Computed values

When AlCo₂Y₂ in #71 is calculated with r2SCAN, the ρ × λ (worst axis) is 32.1 ×10⁻¹⁶ Ω m² and the transport spin polarization is 48 %. When Mg2AgGa in P4/mmm is calculated with r2SCAN, the ρ × λ (worst axis) is 11.0 ×10⁻¹⁶ Ω m². When Al₄IrYGe₂ in #166 is calculated with r2SCAN, the ρ × λ (worst axis) is 48.5 ×10⁻¹⁶ Ω m². We ran r2SCAN on SnNiAs in #14 and found that its ρ × λ (worst axis) is 56.4 ×10⁻¹⁶ Ω m².